r2SCAN run on GaMg2PN4 (Pmn21) finished: magnetic moment = 0.00 μB/atom